Simulation summary

## rubidium thallium niobium selenide (RbTl2NbSe4) (I-42m, no. 121)
GGA-PBEsol results
hole eff. mass (directional harmonic avg.): 0.495 m_0
G_H: 5.27 GPa
isotropic Young's modulus in the Voigt–Reuss–Hill (VRH) scheme: 14.54 GPa
elastic stiffness c11: 53.83 GPa
elastic stiffness c12: 9.26 GPa

## AgPt3Cu2Al2 (Fmmm)
r²SCAN+SOC results
electronic density of states near the Fermi level (within about 0.4 eV): 0.265 states/eV per atom

## Ca4N2ClI (P-6m2, no. 187), at a pressure of 8 GPa
HSE results
mean atomic volume: 18.7 Å3/atom

## TiNb2SiC4 (P3m1, no. 156)
vdW-DF3-opt1 results
mean atomic volume: 12.9 Å3/atom

## intermetallic SrTaIr2Al (I-4m2, no. 119)
PET-MAD-S 1.6 (machine-learned potential) results
bulk modulus B: 124 GPa

## Sc2GaAl2N5 (R3m)
r²SCAN+D3(BJ) results
mean atomic volume: 9.6 Å3/atom

## barium yttrium fluoride (BaYF5) (P4/mmm, no. 123), -0.75% biaxial strain parallel to (001)
GGA-PBEsol results
lowest q = 0 optical phonon frequency ν_opt (minus sign if imaginary): 89.73 cm⁻¹
average high-frequency dielectric constant: 2.739
mean long-wavelength refractive index: 1.655
birefringence (n_e − n_o): -0.024

## CdMg2TeSe2 (P21, no. 4)
r²SCAN+D3(BJ)-ATM results
mean atomic volume: 29.0 Å3/atom